Calculated properties

Task: estimate the LAK on r2SCAN geometries result for an O atom (bonded to 2 Ga and 1 Zn; 3.46 Å from the defect) at interstitial H (charge -1; as H on metal; nearest metals Ga at 1.6 Å, Zn at 1.8 Å, Ga at 2.9 Å, Ga at 3.2 Å and Zn at 3.2 Å) in a-Ga-Zn-O (cation ratio Ga:Zn = 2:1) (remark: such values missed their lab check; a learned potential made the glass; usually not the lowest form at this charge).
Answer: quadrupole coupling C_Q of ¹⁷O 4.65 MHz

Task: estimate the r2SCAN result for an O atom (bonded to 1 In, 1 Ga and 2 Zn at 1.90 to 2.20 Å) in amorphous In-Ga-Zn oxide (In:Ga:Zn = 3:1:1) (defect-free, quenched sample 5) (remark: such values missed their lab check; a learned potential made the glass).
Answer: quadrupole coupling C_Q of ¹⁷O -1.46 MHz and field-gradient asymmetry η 0.88

Task: estimate the HSE06 on r2SCAN geometries result for an O atom (neighbours Zn at 1.96 Å (which has 4 O), In at 2.09 Å (5 O), In at 2.11 Å (7 O); 2.72 Å from the defect) at interstitial H (charge -1; as H on metal; nearest metals In at 1.8 Å, In at 1.9 Å, Zn at 2.7 Å, Zn at 3.0 Å and In at 3.2 Å) in a-InGaZnO (In:Ga:Zn = 2:1:1) (remark: such values missed their lab check; a learned potential made the glass; usually not the lowest form at this charge).
Answer: quadrupole coupling C_Q of ¹⁷O 3.10 MHz and field-gradient asymmetry η 0.43

Task: estimate the HSE06 on r2SCAN geometries result for an O atom (bonded to 1 Ga and 3 Zn; 2.71 Å from the defect) at an O vacancy holding one H (charge -1; as H on metal; the missing O was bonded to 1 Ga and 3 Zn; nearest metals Zn at 1.8 Å, Zn at 1.9 Å, Zn at 1.9 Å, Ga at 2.3 Å and Zn at 3.2 Å) in a-Ga-Zn-O (cation ratio Ga:Zn = 1:2) (remark: such values missed their lab check; a learned potential made the glass; metals trap two of the electrons, and in HSE06 such forms are almost never as stable as charge +1).
Answer: quadrupole coupling C_Q of ¹⁷O -2.54 MHz

Q: What does HSE06 on r2SCAN geometries give for an O atom (bonded to 2 In, 1 Ga and 1 Zn at 1.98 to 2.11 Å) in a-InGaZnO (In:Ga:Zn = 3:2:1) (defect-free, quenched sample 8) (remark: such values missed their lab check; a learned potential made the glass)?
A: The quadrupole coupling C_Q of ¹⁷O is 4.47 MHz.

Q: What does r2SCAN give for an O atom (bonded to 2 Ga and 1 Zn at 1.86 to 1.96 Å) in a-InGaZnO (In:Ga:Zn = 1:3:6) (defect-free, quenched sample 8) (remark: such values missed their lab check; a learned potential made the glass)?
A: The quadrupole coupling C_Q of ¹⁷O is 5.35 MHz and the field-gradient asymmetry η is 0.41.

Task: estimate the LAK on r2SCAN geometries result for an O atom (bonded to 4 Ga; 2.68 Å from the defect) at interstitial H (charge -1; as H on metal; nearest metals Ga at 1.6 Å, Ga at 1.8 Å, Ga at 2.9 Å, Ga at 3.1 Å and In at 3.2 Å) in a-In-Ga-O (cation ratio In:Ga = 1:2) (remark: such values missed their lab check; a learned potential made the glass; usually not the lowest form at this charge; includes a lasting rearrangement of the glass).
Answer: quadrupole coupling C_Q of ¹⁷O -2.39 MHz

Q: What does HSE06 on r2SCAN geometries give for an O atom (bonded to 2 In and 2 Ga at 1.89 to 2.28 Å) in a-In-Ga-O (cation ratio In:Ga = 2:1) (defect-free, quenched sample 3) (remark: such values missed their lab check; a learned potential made the glass; the sign means little, as η is near 1)?
A: The quadrupole coupling C_Q of ¹⁷O is 2.70 MHz.

Q: What does LAK on r2SCAN geometries give for an O atom (bonded to 3 In; 1.78 Å from the defect) at interstitial H (charge +1; as a hydroxyl; nearest metals In at 2.4 Å, In at 2.7 Å, In at 2.8 Å, In at 2.9 Å and In at 3.7 Å) in am-In2O3 (remark: such values missed their lab check; a learned potential made the glass; the sign means little, as η is near 1)?
A: The quadrupole coupling C_Q of ¹⁷O is 3.16 MHz.

Q: What does LAK on r2SCAN geometries give for an O atom (bonded to 3 Ga; 3.56 Å from the defect) at interstitial H (charge +1; as a hydroxyl; nearest metals Ga at 2.5 Å, Ga at 2.5 Å, Ga at 2.8 Å, Zn at 3.1 Å and Zn at 3.3 Å) in a-Ga-Zn-O (cation ratio Ga:Zn = 5:1) (remark: such values missed their lab check; a learned potential made the glass)?
A: The quadrupole coupling C_Q of ¹⁷O is 5.89 MHz.

Q: What does r2SCAN give for an O atom (bonded to 1 Ga and 2 Zn; 3.27 Å from the defect) at interstitial H (charge -1; as a hydroxyl; nearest metals Ga at 2.4 Å, Zn at 2.5 Å, Zn at 2.5 Å, Ga at 2.8 Å and Ga at 3.0 Å) in a-Ga-Zn-O (cation ratio Ga:Zn = 1:1) (remark: such values missed their lab check; a learned potential made the glass; metals trap two of the electrons; the sign means little, as η is near 1)?
A: The quadrupole coupling C_Q of ¹⁷O is -4.16 MHz and the field-gradient asymmetry η is 0.92.

Task: estimate the LAK on r2SCAN geometries result for an O atom (bonded to 1 In and 2 Ga; 2.99 Å from the defect) at interstitial H (charge -1; as H on metal; nearest metals In at 1.9 Å, In at 1.9 Å, In at 2.8 Å, Ga at 3.0 Å and Ga at 3.1 Å) in amorphous In-Ga-Zn oxide (In:Ga:Zn = 2:3:1) (remark: such values missed their lab check; a learned potential made the glass; usually not the lowest form at this charge; includes a lasting rearrangement of the glass).
Answer: quadrupole coupling C_Q of ¹⁷O 4.35 MHz

Q: What does LAK on r2SCAN geometries give for an O atom (bonded to 1 In, 1 Ga and 1 Zn; 3.18 Å from the defect) at an O vacancy holding one H (charge -1; as H on metal; the missing O was bonded to 1 In, 1 Ga and 2 Zn; nearest metals Ga at 2.0 Å, Zn at 2.1 Å, Zn at 2.1 Å, In at 2.5 Å and Ga at 3.3 Å) in amorphous In-Ga-Zn oxide (In:Ga:Zn = 3:1:2) (remark: such values missed their lab check; a learned potential made the glass; it may ionize in a larger cell; metals trap two of the electrons, and in HSE06 such forms are almost never as stable as charge +1)?
A: The quadrupole coupling C_Q of ¹⁷O is 4.22 MHz.

Q: What does HSE06 on r2SCAN geometries give for an O atom (bonded to 4 In at 2.05 to 2.30 Å) in amorphous In-Zn oxide (In:Zn = 2:1) (defect-free, quenched sample 3) (remark: such values missed their lab check; a learned potential made the glass)?
A: The quadrupole coupling C_Q of ¹⁷O is -4.07 MHz.

Task: estimate the r2SCAN result for an O atom (bonded to 1 In and 2 Zn; 3.66 Å from the defect) at interstitial H (charge +1; as a hydroxyl; nearest metals Zn at 2.3 Å, Zn at 2.5 Å, Zn at 2.5 Å, Zn at 2.6 Å and Ga at 2.8 Å) in a-InGaZnO (In:Ga:Zn = 2:1:3) (remark: such values missed their lab check; a learned potential made the glass).
Answer: quadrupole coupling C_Q of ¹⁷O 5.40 MHz and field-gradient asymmetry η 0.48

Q: What does HSE06 on r2SCAN geometries give for an O atom (bonded to 2 In and 1 Ga; 3.15 Å from the defect) at an O vacancy holding one H (charge +1; as H on metal; the missing O was bonded to 3 In; nearest metals In at 2.1 Å, In at 2.2 Å, In at 2.9 Å, In at 3.7 Å and In at 3.7 Å) in a-InGaZnO (In:Ga:Zn = 4:1:1) (remark: such values missed their lab check; a learned potential made the glass)?
A: The quadrupole coupling C_Q of ¹⁷O is 4.29 MHz.

Q: What does r2SCAN give for an O atom (bonded to 4 In; 3.24 Å from the defect) at an O vacancy with one H 2.5 Å away (charge -1; as H on metal; the missing O was bonded to 3 In; the metals nearest to the vacant site are In at 1.6 Å, In at 1.9 Å, In at 2.2 Å, Ga at 3.2 Å and In at 3.5 Å) in a-In-Ga-O (cation ratio In:Ga = 1:1) (remark: such values missed their lab check; a learned potential made the glass; metals trap two of the electrons, and in HSE06 such forms are almost never as stable as charge +1; the sign means little, as η is near 1)?
A: The quadrupole coupling C_Q of ¹⁷O is -2.30 MHz and the field-gradient asymmetry η is 0.99.

Q: What does LAK on r2SCAN geometries give for an O atom (bonded to 1 In, 1 Ga and 1 Zn; 2.73 Å from the defect) at interstitial H (charge -1; as a hydroxyl; nearest metals Ga at 2.3 Å, Zn at 2.4 Å, In at 2.7 Å, Zn at 2.8 Å and In at 2.9 Å) in a-InGaZnO (In:Ga:Zn = 5:1:3) (remark: such values missed their lab check; a learned potential made the glass; it may ionize in a larger cell; metals trap two of the electrons, and in HSE06 such forms are almost never as stable as charge +1; includes a lasting rearrangement of the glass)?
A: The quadrupole coupling C_Q of ¹⁷O is 5.02 MHz.

Q: What does LAK on r2SCAN geometries give for an O atom (bonded to 3 Ga; 3.10 Å from the defect) at an O vacancy holding one H (charge -1; as H on metal; the missing O was bonded to 3 Ga; nearest metals Ga at 1.7 Å, Ga at 1.7 Å, Ga at 2.0 Å, Ga at 3.3 Å and Ga at 3.3 Å) in am-Ga2O3 (remark: such values missed their lab check; a learned potential made the glass; metals trap two of the electrons)?
A: The quadrupole coupling C_Q of ¹⁷O is 4.78 MHz.

Task: estimate the HSE06 on r2SCAN geometries result for an O atom (bonded to 1 In, 2 Ga and 1 Zn; 3.51 Å from the defect) at interstitial H (charge +1; as a hydroxyl; nearest metals Ga at 2.2 Å, Zn at 2.4 Å, Ga at 2.7 Å, In at 2.8 Å and In at 2.9 Å) in a-InGaZnO (In:Ga:Zn = 1:4:1) (remark: such values missed their lab check; a learned potential made the glass; the sign means little, as η is near 1).
Answer: quadrupole coupling C_Q of ¹⁷O -1.62 MHz

Task: estimate the HSE06 on r2SCAN geometries result for an O atom (bonded to 1 In and 2 Ga; 3.89 Å from the defect) at interstitial H (charge +1; as a hydroxyl; nearest metals Ga at 2.4 Å, In at 2.6 Å, Ga at 2.7 Å, Ga at 2.9 Å and Ga at 3.0 Å) in a-In-Ga-O (cation ratio In:Ga = 1:5) (remark: such values missed their lab check; a learned potential made the glass).
Answer: quadrupole coupling C_Q of ¹⁷O 6.07 MHz

Q: What does HSE06 on r2SCAN geometries give for an O atom (neighbours Ga at 2.00 Å (which has 5 O), Zn at 2.01 Å (4 O), In at 2.06 Å (4 O), Zn at 2.06 Å (4 O); 1.72 Å from the defect) at an O vacancy (charge +2; the missing O was bonded to 2 In and 2 Zn; nearest metals Zn at 2.2 Å, In at 2.2 Å, Zn at 2.6 Å, In at 2.6 Å and Ga at 3.3 Å) in a-InGaZnO (In:Ga:Zn = 5:1:6) (remark: such values missed their lab check; a learned potential made the glass; the sign means little, as η is near 1)?
A: The quadrupole coupling C_Q of ¹⁷O is 2.29 MHz and the field-gradient asymmetry η is 0.98.

Task: estimate the LAK on r2SCAN geometries result for an O atom (of a hydroxyl; neighbours In at 2.20 Å (which has 4 O), Zn at 2.30 Å (5 O), In at 2.37 Å (6 O); H at 0.976 Å; 0.98 Å from the defect) at interstitial H (charge -1; as a hydroxyl; nearest metals Ga at 2.7 Å, Zn at 2.7 Å, In at 2.8 Å, In at 3.0 Å and In at 3.2 Å) in a-InGaZnO (In:Ga:Zn = 10:1:1) (remark: such values missed their lab check; a learned potential made the glass; it may ionize in a larger cell; metals trap two of the electrons, and in HSE06 such forms are almost never as stable as charge +1; includes a lasting rearrangement of the glass).
Answer: quadrupole coupling C_Q of ¹⁷O -6.02 MHz and field-gradient asymmetry η 0.42

Q: What does HSE06 on r2SCAN geometries give for an O atom (bonded to 3 In at 2.06 to 2.08 Å) in a-In-Zn-O (cation ratio In:Zn = 5:1) (defect-free, quenched sample 6) (remark: such values missed their lab check; a learned potential made the glass)?
A: The quadrupole coupling C_Q of ¹⁷O is 2.62 MHz.